Calculated properties

tetragonal TaW2Ti2 [I4/mmm, #139] by HSE06 → calculated VBM–CBM gap 0.00 eV
Na2AgTlBr5Cl [P1] by r2SCAN → effective mass of electrons 0.48 mₑ
rhombohedral HgSiF6 [R-3, #148] by LDA (remark: doubtful: it includes the strain energy of another functional's geometry) → formation energy per atom -2.73 eV atom⁻¹
hexagonal ScS [P-6m2, #187] by LDA → electronic DOS in a window of about ±0.2 eV centered on the Fermi energy 1.320 states/eV per atom, Fermi-surface average of vF 2.240 10⁵ m/s
Rb2HfIBr5 [I4mm], +1.5% shear strain between [110] and [001] by HSE06 → calculated smallest valence-to-conduction band gap at the same k-point 3.789 eV
ScSnIO6 [P312] by r2SCAN (remark: doubtful) → effective mass of electrons 0.93 mₑ
tetragonal V2In [I4/mmm, #139], ε_biax = -2% in the (001) plane by PBEsol (remark: without LO-TO splitting) → highest optical phonon frequency at Γ 303 cm⁻¹
Y2PdZnO6 [R-3] by PBEsol → formation energy per atom -2.22 eV atom⁻¹
trigonal Al8P4As3Sb [P3m1, #156], uniaxial ε_[11-20] = -2.25%, ε⊥ = 0 by r2SCAN (remark: without LO-TO splitting) → highest optical phonon frequency at Γ 475 cm⁻¹
rhombohedral MgHfO3 [R32, #155] by r2SCAN → unit cell dimension a 5.238 Å, c-axis length 15.20 Å, density ρ 6.919 g cm⁻³, mean distance to the closest neighbouring atom 2.051 Å
tetragonal CdZnSn2As4 [I-4, #82], external pressure of 6 GPa by MACE-MPA-0 (machine-learned potential) → lowest Γ-point phonon frequency excluding acoustic modes (imaginary reported as negative) 33.27 cm⁻¹
orthorhombic TaPdGeSi [Pmn21, #31] by PET-MAD-S 1.6 (machine-learned potential) → bulk modulus 138 GPa
trigonal TaWS2Se2 [P3m1, #156], ε_biax = +3% in the (0001) plane by r2SCAN+D3(BJ) → lowest Γ-point phonon frequency excluding acoustic modes (imaginary reported as negative) 20.10 cm⁻¹
rhombohedral MgLa2HfO6 [R-3, #148] by WC (remark: doubtful: it includes the strain energy of another functional's geometry) → formation energy per atom -3.48 eV atom⁻¹
rhombohedral ZnGa4As4S [R3m, #160] by PBEsol → lowest Γ-point phonon frequency excluding acoustic modes (imaginary reported as negative) 42.29 cm⁻¹, average lattice thermal conductivity at 300 K 19.77 W m⁻¹ K⁻¹, phonon thermal conductivity perpendicular to the c-axis at 300 K 21.23 W m⁻¹ K⁻¹, isotopically pure lattice thermal conductivity κ_pure at 300 K, averaged over x, y and z 20.13 W m⁻¹ K⁻¹
Ni3Pb [I4/mmm] by r2SCAN → mean atomic volume 13.3 Å³/atom
tetragonal TiRhAl2 [P4/mmm, #123] by HSE06 → calculated VBM–CBM gap 0.00 eV
orthorhombic ordered TiTa0.5Nb1.5 [Cmmm, #65], with the lattice vectors of Ti2TaMo3 by PBEsol → electronic DOS in a window of about ±0.2 eV centered on the Fermi energy 1.594 states/eV per atom
orthorhombic Y2ScNiCu2Al3 [Amm2, #38] by HSE12s → mean atomic volume 18.3 Å³/atom
cubic CrPb4 [Im-3m, #229] by LAK (remark: not the ground state) → magnetization M 0.68 μB/atom
LiNbO3-type LiTaO3 by PET-OMat-S (machine-learned potential) → average lattice thermal conductivity at 300 K 5.772 W m⁻¹ K⁻¹, phonon thermal conductivity perpendicular to the c-axis at 300 K 4.898 W m⁻¹ K⁻¹, κL along the c axis at 300 K 7.520 W m⁻¹ K⁻¹, isotopically pure lattice thermal conductivity κ_pure at 300 K, averaged over x, y and z 5.782 W m⁻¹ K⁻¹; vs experiment: thermal conductivity 4.2 W/(m K) (single crystal), thermal conductivity 4.4 W/(m K) (298 K)
triclinic Lu5TlWO12 [P1, #1] by r2SCAN+D3(BJ) (remark: doubtful) → orientationally averaged effective hole mass (harmonic average) 1.688 mₑ
tetragonal Li2Be2PSb [P4mm, #99], with the lattice vectors of Li2Be2PAs by HSE06 → calculated smallest valence-to-conduction band gap at the same k-point 1.487 eV
rhombohedral Ag2ZrCl6 [R-3, #148], ε_biax = +2% in the (0001) plane by r2SCAN+D3(BJ) → energy relative to the unstrained structure 2.172 meV per atom, mean in-plane stress (negative in compression) 0.688 GPa
tetragonal CrCu2ScN [P4/mmm, #123] by r2SCAN+SOC (remark: doubtful: a reported test of magnetic order or of stability may not show what is said of it) → magnetization M 0.52 μB/atom
rhombohedral SrHfF6 [R-3m, #166] by HSE06 (remark: doubtful) → orientationally averaged effective hole mass (harmonic average) 2.812 mₑ
rhombohedral ZnTe [R3m, #160] by PBEsol → lowest Γ-point phonon frequency excluding acoustic modes (imaginary reported as negative) 33.90 cm⁻¹
tetragonal SrCaLa2Rh [P4/mmm, #123] by r2SCAN+SOC → electronic DOS in a window of about ±0.2 eV centered on the Fermi energy 0.847 states/eV per atom
monoclinic ordered In2Se2.5S0.5 [Cm, #8] by HSE06+D3(BJ) → mean atomic volume 24.2 Å³/atom
trigonal BaIrAsO6 [P312, #149] by r2SCAN (remark: doubtful) → effective mass of electrons 3.88 mₑ
monoclinic Br [P21/c, #14] by HSE06+D3(BJ) → calculated smallest valence-to-conduction band gap at the same k-point 2.825 eV
SiBr3 [R-3] by SevenNet-l3i5+D3(BJ) (machine-learned potential) (remark: without LO-TO splitting) → highest optical phonon frequency at Γ 537 cm⁻¹